Hf substituting for Pb (site 1 of 2) in Pb3O4 (Pbam) (1 in 12) was studied in LDA (remark: doubtful: it includes the strain energy of another functional's geometry), where its energy of substitution equals -7.25 eV.
Within r²SCAN, In substituting for Ti in Mg2ZrTiO6 (P4mm) (1 in 4) is found to have an energy of substitution of 7.54 eV.
Within SevenNet-l3i5+D3(BJ) (machine-learned potential), S substituting for F in LiF2H (R-3m) (1 in 16) is found to have an energy of substitution of 5.63 eV.
A Si(As) center (9-fold site) in hexagonal CaPd6As4 (calcium palladium arsenide) (P-6m2) (site fraction 1/12) was studied in PET-OMAD-S (machine-learned potential), where its energy of substitution equals -1.17 eV.
A Ge(O) center (next to 1 Sn) in K2NiF4-type barium orthostannate (site fraction 1/20) was studied in HSE06, where its energy of substitution equals 7.50 eV.
Within SOGGA, a Pd(Si) center in D03 trimanganese silicide (site fraction 1/8) (remark: doubtful: it includes the strain energy of another functional's geometry) is found to have an energy of substitution of 15.65 eV.
Pb substituting for In in AuCu4In (F-43m) (1 in 4) was studied in GGA-PBEsol, where its energy of substitution equals 0.73 eV.
A P(N) center in orthorhombic Na5MoNO4 (Cmcm) (site fraction 1/4) was studied in LDA (remark: doubtful: it includes the strain energy of another functional's geometry), where its energy of substitution equals 1.24 eV.
A C(Be) center in zinc-blende beryllium sulfide (F-43m) (site fraction 1/27) was studied in PET-OMat-S (machine-learned potential), where its energy of substitution equals 6.99 eV.
Al substituting for Sn (site 2 of 2) in TaPd12Sn3 (P4/mmm) (1 in 6) was studied in r²SCAN, where its energy of substitution equals -0.68 eV.
Within GGA-PBEsol, an In(Al) center (site 2 of 2) in D022 tantalum trialuminide (I4/mmm) (site fraction 1/27) is found to have an energy of substitution of 0.97 eV.
Within r2SCAN+D3(BJ), F substituting for O (6-fold site) in tetragonal SrTiO3 (I4/mcm) (1 in 24) is found to have an energy of substitution of -0.53 eV.
Within GGA-PBEsol, an Al(Ge) center (next to 1 S and 2 Se) in triclinic Ge7S3SeTe3 (P1) (site fraction 1/14) is found to have an energy of substitution of -0.41 eV.
Within r²SCAN, Pb substituting for Ge in A15 Nb3Ge (Pm-3n) (1 in 8) is found to have an energy of substitution of 1.49 eV.
Ge substituting for In (site 3 of 4) in In4Al4P7As (Pm) (1 in 8) was studied in LDA (remark: doubtful: it includes the strain energy of another functional's geometry), where its energy of substitution equals 1.01 eV.
Within GGA-PBEsol, Cu substituting for Pt (next to 3 Al and 5 Ru) in Ru3Pt4NiAl4 (Cm) (1 in 12) is found to have an energy of substitution of 1.19 eV.
Substitutional vanadium on the Cu site in cubic copper(I) nitride (Cu3N) (Pm-3m) (site fraction 1/24) was studied in GGA-PBEsol, where its energy of substitution equals 0.32 eV.
A Hg(Cd) center (site 5 of 6) in orthorhombic ordered CdS0.5Se0.5 (Pmm2) (site fraction 1/16) was studied in GGA-PBEsol, where its energy of substitution equals 0.82 eV.
A W(Mo) center in monoclinic ZrMo2B4 (zirconium molybdenum boride) (C2/m) (site fraction 1/10) was studied in PET-OMat-S (machine-learned potential), where its energy of substitution equals 0.18 eV.
Within r²SCAN, Be substituting for As (6-fold site) in alpha-As2Te3 (C2/m) (1 in 12) (remark: doubtful: it includes the strain energy of another functional's geometry) is found to have an energy of substitution of 0.16 eV.
A Zn(Mg) center in magnesium aluminate spinel (Fd-3m) (site fraction 1/8) was studied in GGA-PBEsol, where its energy of substitution equals 2.41 eV.
A Co(Mn) center in orthorhombic FrRbMnF5 (francium rubidium manganese fluoride) (Pmmm) (site fraction 1/4) was studied in GGA-PBEsol, where its energy of substitution equals 2.64 eV.
Within vdW-DF3-opt2, Ga substituting for Sn in Hf4SnC2Bi (P-6m2) (1 in 4) (remark: doubtful: it includes the strain energy of another functional's geometry) is found to have an energy of substitution of 0.03 eV.
Within r²SCAN, a Zr(W) center (site 5 of 6) in monoclinic Ta3W12Mo intermetallic (C2/m) (site fraction 1/36) (remark: doubtful) is found to have an energy of substitution of 0.88 eV.
Fe substituting for Pd in MoSi2-type Ti2Pd (I4/mmm) (1 in 9) was studied in MACE-MPA-0 (machine-learned potential), where its energy of substitution equals 1.07 eV.
Within GGA-PBEsol, a Cd(Ge) center (next to 6 Pd and 3 Ti) in hexagonal TiPdGe (titanium palladium germanide) (P-62m) (site fraction 1/9) is found to have an energy of substitution of 1.96 eV.
Within SevenNet-l3i5 (machine-learned potential), a P(Se) center (site 4 of 4) in trigonal ordered PtS0.2Se0.8Te (P3m1) (site fraction 1/12) (remark: doubtful: it includes the strain energy of another functional's geometry) is found to have an energy of substitution of -0.01 eV.
A P(Sb) center in orthorhombic CuSbSnS4 (Imma) (site fraction 1/4) was studied in r²SCAN (remark: doubtful: this method may have relaxed the cell to another structure than the given one), where its energy of substitution equals 0.58 eV.
Within WC, an Al(Cd) center (3-fold site) in triclinic Cd3Tl2Sb3 (cadmium thallium antimonide) (P-1) (site fraction 1/12) (remark: doubtful: it includes the strain energy of another functional's geometry) is found to have an energy of substitution of 0.22 eV.
Pb substituting for Sn in MgAg2Sn (P4/mmm) (1 in 8) was studied in rVV10 (remark: doubtful: it includes the strain energy of another functional's geometry), where its energy of substitution equals 0.36 eV.
Within r²SCAN, an I(Te) center in orthorhombic MgPd7Te2 (magnesium palladium telluride) (Fmmm) (site fraction 1/6) is found to have an energy of substitution of 1.04 eV.
Se substituting for P (8-fold site) in CsZn4P3 (P4/mmm) (1 in 12) was studied in GGA-PBEsol (remark: doubtful), where its energy of substitution equals -0.04 eV.